formula & system & method & remark & result \\
\hline
In-Ga-O in the amorphous phase (In:Ga at. ratio 3:1) & metal atom (of those within 4 Å) whose 1s level changes most at interstitial H (charge +1) & LAK ΔSCF on r2SCAN geometries & not checked against measurements; a learned potential made the glass; some sites include a lasting rearrangement of the glass & scatter (1σ) of the core-level In 3d binding-energy shift (over 12 sites where that is In) 0.33 eV \\
InGaZnO$_{4}$ (amorphous, low density, 5.24 g/cm³) & metal atom (of those within 4 Å) whose 1s level changes most at an O vacancy (charge +2) & r2SCAN ΔSCF & not checked against measurements; a learned potential made the glass; some sites aren't minima in HSE06; some sites include a lasting rearrangement of the glass & scatter (1σ) of the core-level In 3d binding-energy shift (over 5 sites where that is In) 0.36 eV \\
amorphous indium gallium zinc oxide with an atomic ratio of In:Ga:Zn = 3:1:2 & nearest metal to an H on metal at interstitial H (charge -1) & HSE06 ΔSCF on r2SCAN geometries & not checked against measurements; a learned potential made the glass; some sites include a lasting rearrangement of the glass; most sites probably have a lower form & scatter (1σ) of the core-level In 3d binding-energy shift (over 8 sites where that is In) 0.22 eV \\